DFT results

gaseous TaBr4Cl
functional: ωB97X-D3(BJ)
dipole moment μ: 0.05 D

gaseous Si(OOH)(OSiH3)3
functional: ωB97X-D3(BJ)
dipole moment μ: 1.13 D

gaseous RuO3(NHSi(OSiH3)3)(OH)
functional: ωB97X-D3(BJ)
remark: a species has a lower, rearranged form
dipole moment μ: 1.10 D

an isolated pair of neutral Rh and Pd atoms, lowest electronic state found, positive if the Pd end is positive
functional: scalar-relativistic r²SCAN
permanent dipole moment (PDM) at R = 0.35 Å: -1.30 D
permanent dipole moment (PDM) at R = 0.4 Å: -0.40 D
permanent dipole moment (PDM) at R = 0.45 Å: -0.66 D
permanent dipole moment (PDM) at R = 0.5 Å: -0.76 D
permanent dipole moment (PDM) at R = 0.6 Å: -0.72 D
permanent dipole moment (PDM) at R = 0.7 Å: -0.30 D

gaseous W(NH2)2, name: diamidotungsten
functional: ωB97M-V without VV10//ωB97X-D3(BJ)
remark: a ground state's spin is unsure
μ: 1.13 D

an isolated pair of neutral Cr and Pt atoms, lowest electronic state found, positive if the Pt end is positive
functional: scalar-relativistic r²SCAN
permanent dipole moment (PDM) at R = 0.7 Å: -2.59 D
permanent dipole moment (PDM) at R = 0.8 Å: -2.34 D
permanent dipole moment (PDM) at R = 0.9 Å: -2.35 D
permanent dipole moment (PDM) at R = 1 Å: -2.39 D
permanent dipole moment (PDM) at R = 1.1 Å: -2.28 D
permanent dipole moment (PDM) at R = 1.2 Å: 0.58 D

gaseous SOF2, name: thionyl fluoride
functional: ωB97M-V without VV10//ωB97X-D3(BJ)
μ: 1.74 D

gaseous CuCl(PEt3)
functional: PBE0-D3(BJ)
electric dipole moment: 8.89 D
HOMO level: -6.71 eV
calculated HOMO–LUMO gap: 6.20 eV
ZPVE: 530.7 kJ/mol
standard-state entropy at 298 K: 492 J/(mol K)
harmonic vibrational frequency of the most intense IR band: 3132 1/cm

gaseous RuH(PhEt)I, PhEt: ethylbenzene
functional: ωB97X-D3(BJ)
dipole moment μ: 6.36 D

neutral Kr atom interacting with a neutral Hg atom in vacuum, lowest-lying state found, taken as positive with the positive pole at Hg
functional: scalar-relativistic r²SCAN
permanent dipole moment (PDM) at R = 0.35 Å: -2.82 D
permanent dipole moment (PDM) at R = 0.4 Å: -2.56 D
permanent dipole moment (PDM) at R = 0.45 Å: 0.18 D
permanent dipole moment (PDM) at R = 0.5 Å: 1.43 D
permanent dipole moment (PDM) at R = 0.6 Å: -1.23 D
permanent dipole moment (PDM) at R = 0.7 Å: -3.40 D

an isolated pair of neutral Li and Ga atoms, lowest electronic state found, positive if the Ga end is positive
functional: scalar-relativistic r²SCAN
permanent dipole moment (PDM) at R = 0.3 Å: -1.38 D
permanent dipole moment (PDM) at R = 0.35 Å: -1.62 D
permanent dipole moment (PDM) at R = 0.4 Å: -1.90 D
permanent dipole moment (PDM) at R = 0.45 Å: -2.22 D
permanent dipole moment (PDM) at R = 0.5 Å: -2.54 D
permanent dipole moment (PDM) at R = 0.6 Å: -2.84 D

gaseous Zn4(C2H7N2)4(Et)4 (C2H7N2 has SMILES CN(C)[NH-]), from the crystal with space group P21/c, 4 formula units per primitive cell
functional: rev-vdW-DF2
dipole moment μ: 1.04 D
mean bond length ⟨d(Zn–C)⟩: 1.997 Å
mean bond length ⟨d(Zn–N)⟩: 2.128 Å

gaseous GaH(NH2), name: amidohydridogallium
functional: ωB97M-V without VV10//ωB97X-D3(BJ)
μ: 0.74 D

neutral Sc atom interacting with a neutral Nb atom in vacuum, lowest-lying state found, taken as positive with the positive pole at Nb
functional: scalar-relativistic r²SCAN
permanent dipole moment (PDM) at R = 2 Å: -1.85 D

gaseous TaBr5, name: tantalum pentabromide
functional: ωB97M-V without VV10//ωB97X-D3(BJ)
μ: 0.01 D

an isolated pair of neutral Rb and Nb atoms, lowest electronic state found, positive if the Nb end is positive
functional: scalar-relativistic r²SCAN
permanent dipole moment (PDM) at R = 0.7 Å: -1.70 D
permanent dipole moment (PDM) at R = 0.8 Å: -1.71 D
permanent dipole moment (PDM) at R = 0.9 Å: -0.94 D
permanent dipole moment (PDM) at R = 1 Å: -0.33 D
permanent dipole moment (PDM) at R = 1.1 Å: -1.00 D
permanent dipole moment (PDM) at R = 1.2 Å: -0.50 D

gaseous ScCl3(PH3)
functional: PBE0-D3(BJ)
electric dipole moment: 4.52 D
HOMO level: -8.75 eV
calculated HOMO–LUMO gap: 6.68 eV
ZPVE: 79.9 kJ/mol
standard-state entropy at 298 K: 406 J/(mol K)
harmonic vibrational frequency of the most intense IR band: 461 1/cm

gaseous SiHFI2, name: fluorodiiodosilane
functional: ωB97M-V without VV10//ωB97X-D3(BJ)
μ: 0.94 D

an isolated pair of neutral Ru and Cd atoms, lowest electronic state found, positive if the Cd end is positive
functional: scalar-relativistic r²SCAN
permanent dipole moment (PDM) at R = 0.8 Å: -1.21 D
permanent dipole moment (PDM) at R = 0.9 Å: -1.60 D
permanent dipole moment (PDM) at R = 1 Å: -2.23 D
permanent dipole moment (PDM) at R = 1.1 Å: -2.30 D
permanent dipole moment (PDM) at R = 1.2 Å: -4.44 D
permanent dipole moment (PDM) at R = 1.3 Å: -3.88 D

an isolated pair of neutral He and Si atoms, lowest electronic state found, positive if the Si end is positive
functional: scalar-relativistic r²SCAN
permanent dipole moment (PDM) at R = 2 Å: -0.66 D
permanent dipole moment (PDM) at R = 2.2 Å: -0.44 D
permanent dipole moment (PDM) at R = 2.4 Å: -0.29 D
permanent dipole moment (PDM) at R = 2.6 Å: -0.19 D

neutral Sc atom interacting with a neutral Pt atom in vacuum, lowest-lying state found, taken as positive with the positive pole at Pt
functional: scalar-relativistic r²SCAN
permanent dipole moment (PDM) at R = 1.3 Å: -4.91 D
permanent dipole moment (PDM) at R = 1.4 Å: 0.01 D
permanent dipole moment (PDM) at R = 1.5 Å: -0.31 D
permanent dipole moment (PDM) at R = 1.6 Å: -0.57 D
permanent dipole moment (PDM) at R = 1.8 Å: -1.08 D
permanent dipole moment (PDM) at R = 2 Å: -1.75 D

gaseous Cu(hfac)2(NH3), hfac: hexafluoroacetylacetonato
functional: PBE0-D3(BJ)
electric dipole moment: 5.10 D
HOMO level: -7.51 eV
calculated HOMO–LUMO gap: 4.50 eV
ZPVE: 456.7 kJ/mol
standard-state entropy at 298 K: 787 J/(mol K)
harmonic vibrational frequency of the most intense IR band: 1240 1/cm

gaseous InH2(vinyl)
functional: PBE0-D3(BJ)
electric dipole moment: 0.63 D
HOMO level: -7.60 eV
calculated HOMO–LUMO gap: 5.81 eV
ZPVE: 138.9 kJ/mol
standard-state entropy at 298 K: 310 J/(mol K)
harmonic vibrational frequency of the most intense IR band: 1810 1/cm

gaseous SiMe2(nPr), name: dimethyl(propyl)silicon
functional: ωB97M-V without VV10//ωB97X-D3(BJ)
μ: 0.66 D